DFT results

According to r2SCAN+rVV10, Bi$_2$O$_2$Te (space group #139) has a density of 9.54 g/cm³, an energy above competing phases of -30 meV/atom and a cohesive energy of 3.64 eV/atom.

According to r²SCAN, YInSe3 (space group R3m) has a density of 4.96 g/cm³, an energy above competing phases of 24 meV/atom and a cohesive energy of 4.24 eV/atom.

At the r2SCAN+rVV10 level, MnSi$_2$Te$_4$ (space group #166) shows a volume of 25.6 Å³ per atom.

According to r2SCAN0, Zn8Ti7TaF48 (space group R-3) has a density of 3.86 g/cm³ and an energy above competing phases of 22 meV/atom.

According to r²SCAN, the (110) surface of Cu2MnAl Heusler alloy (space group Fm-3m) has an adsorption energy of F by r2SCAN of -1.26 eV.

At the r²SCAN level, the (01-12) surface of Rh2AlGe2 (space group P-3m1) shows a surface energy of 1.38 J/m².

At the HSE level, SrHfP$_2$ (space group #166) shows a theoretical band gap of 0.00 eV.

At the r2SCAN+rVV10 level, Cd5TeS4 (space group I-4m2) shows a volume of 26.8 Å³ per atom.

According to r²SCAN, a C interstitial defect in Co$_4$Ni$_{15}$Ge (space group #123) has a binding energy of one added C atom of -1.03 eV, a volume that one added C atom takes up of 6.2 Å³ and a change of the cell's net moment with one C atom added of -2.36 μB.

Measurements on YFe2 (Fd-3m) find a saturation moment per atom of 0.97 μB. Measurements on YFe2 (MgCu2 type, Fd-3m) find an ordered moment of 1.77 μB (for Fe). At the r²SCAN level, YFe$_2$ (space group #194) shows a largest atomic moment of 2.66 μB, a magnetisation of 0.89 T, a size of the spin polarisation at Fermi level of 65 % and a lead of parallel spins over the best other order of 16 meV per magnetic atom.

At the r²SCAN level, BaNiZn$_2$ (space group #63) shows a bulk modulus of 50 GPa.

At the r²SCAN level, Na3BiZn2O6 (space group C2/m) shows a volume of 11.6 Å³ per atom.

At the evGW0 level, Ag$_2$CdSiTeS$_3$ (space group #8) shows a theoretical band gap of 1.80 eV.

According to HSE06+D3, BeSnP2 (space group I-42d) has a net moment of 0.00 μB per atom.

At the r2SCAN+rVV10 level, Sc$_4$GeS$_2$ (space group #63) shows a density of 3.90 g/cm³, an energy above competing phases of 30 meV/atom, a cohesive energy of 5.43 eV/atom and a states at Fermi level of 0.64 per eV per atom.

At the RPBE level, a (011)-oriented surface of Ba$_4$Ag$_2$O (space group #11) (remark: relaxed again to a volume 8% larger than its try's) shows an adsorption energy of CO by RPBE of -0.57 eV, an adsorption energy of C by RPBE of 3.60 eV and an adsorption energy of C less that of CO by RPBE of 4.17 eV.

According to r²SCAN, Ti$_2$Al$_3$ (space group #83) has a theoretical band gap of 0.00 eV.

At the HSE level, GaAl$_2$Te$_3$ (space group #12) shows a theoretical least direct gap of 2.27 eV and a theoretical band gap with spin-orbit coupling of 2.11 eV.

At the r2SCAN+rVV10 level, CaTiSb$_2$ (space group #166) shows a shear modulus of 32 GPa and a Young's modulus of 83 GPa.

According to r2SCAN+rVV10, Cs2AgNbS4 (space group Fddd) has an energy of formation of -1.23 eV per atom.

At the r²SCAN level, La$_2$Pt$_7$In$_{12}$ (space group #174) shows an energy of formation of -0.71 eV per atom.

According to r²SCAN, NaBiTe$_2$ (space group #166) has a density of 6.13 g/cm³, an energy above competing phases of -57 meV/atom and a cohesive energy of 2.62 eV/atom.

According to G0W0 from r2SCAN, ordered Ba$_{0.5}$Ca$_{0.5}$TiO$_3$ (space group #107) has a theoretical band gap by G0W0 of 3.88 eV.

At the GGA-PBEsol level, Co$_2$CuSnGe (space group #51) shows a volume of 13.7 Å³ per atom.